{"compound": "fluorinated (111) surface of bixbyite In2O3 with 3.4 bridging F atoms per nm², following adsorption of 2.3 HF per nm²", "system": "1.78 nm² surface cell", "method": "r2SCAN+rVV10", "remark": "a rebuilt layer, which a real surface needn't reach", "shift of the vacuum level from the unmodified surface (against the potential deep in the slab) [eV]": 0.21}
{"compound": "H:Si0.5Ge0.5(100)-2×1 (two H per dimer, one on each atom)", "system": "reaction Si-H* + HfCl4 → Si-HfCl3* + HCl (ligand exchange on a hydrogen-ended surface), 1.22 nm² surface cell", "method": "RPBE//r2SCAN+rVV10", "remark": "not checked against measurements; one random arrangement of the alloy", "activation barrier (from the adsorbed state) [eV]": 1.78, "transition-state energy (relative to the separated reactants) [eV]": 2.18, "reverse barrier (from the adsorbed products) [eV]": 0.22, "overall barrier (largest rise from any state to a later one, desorption included) [eV]": 2.18}
{"compound": "amorphous In-Zn-O with In:Zn = 1:5", "system": "O atom (bonded to 4 Zn at 1.89 to 2.02 Å), quenched, defect-free, sample ID 2", "method": "r2SCAN with semicore states", "remark": "such values missed their lab check; a learned potential made the glass", "quadrupole coupling C_Q of ¹⁷O [MHz]": -1.49}
{"compound": "CuAl2", "space_group": "#140", "system": "Ag diffusing by the vacancy mechanism, at an Al lattice site with a paired Al vacancy, rich limits bounded by the pure elements or by spontaneously forming vacancies, no competing compounds included", "method": "r²SCAN", "remark": "this method missed its lab check; diffusion in real samples may be far faster", "activation energy of diffusion with equilibrium vacancies (Cu-rich) [eV]": 1.59, "activation energy of diffusion with equilibrium vacancies (Al-rich) [eV]": 1.83}
{"compound": "Cu2O(100) slab with 5.6 bridge-bonded OH per nm² (native Cu oxide model)", "system": "bis(dimethylamino)dimethylsilane adsorbed, 1.43 nm² supercell", "method": "optB88-vdW//r2SCAN+rVV10", "remark": "not checked against measurements", "molecular adsorption energy (negative if bound) [eV]": -1.11}
{"compound": "aq. H2O2 oxidation of Si(GeH3)F2-GeH3 (Si-Ge bond, SiGe cluster model)", "system": "microsolvated by 3 additional H2O, c(etchant) = 1 mol/L, oxidation in multiple steps", "method": "LC-ωPBE-D3(BJ)/SMD//B3LYP-D4", "remark": "this method missed its lab check; ωB97M-V's barriers for Ge and SiGe are far above those from measured etch rates", "Gibbs energy barrier at 25 °C (largest rise from the reactants or any minimum reached first) [kJ/mol]": 92.7, "log10 of the Eyring rate per bond in s⁻¹ (25 °C, 1 mol/L of etchant)": -3.4}
{"compound": "LuNiGe3", "space_group": "#65", "system": "at the r2SCAN equilibrium geometry, lattice constants ordered c < a < b", "method": "PBEsol", "ballistic conductance per area (across the (001) plane) [×10¹⁵ S/m²]": 0.449, "ballistic conductance per area (across the (100) plane) [×10¹⁵ S/m²]": 0.469, "ballistic conductance per area (across the (010) plane) [×10¹⁵ S/m²]": 0.216, "ballistic conductance per area (across the (110) plane) [×10¹⁵ S/m²]": 0.462, "ballistic conductance per area (across the (101) plane) [×10¹⁵ S/m²]": 0.432, "ballistic conductance per area (across the (011) plane) [×10¹⁵ S/m²]": 0.443}
{"compound": "low-density amorphous InGaZnO4 (5.53 g/cm³)", "system": "Zn atom (bonded to 5 O; 3.31 Å from the defect) at an O vacancy holding one H (charge +1; as H on metal; the missing O was bonded to 3 In and 1 Zn; nearest metals In at 1.8 Å, In at 2.5 Å, In at 2.8 Å, In at 2.9 Å and Zn at 3.0 Å)", "method": "LAK on r2SCAN geometries", "remark": "such values missed their lab check; a learned potential made the glass", "quadrupole coupling C_Q of ⁶⁷Zn [MHz]": 20.7}